Within LDA, cubic antiperovskite Sr3SiO [Pm-3m, No. 221] (remark: without LO-TO splitting) is found to have an ω_max(Γ) of 306 cm^-1.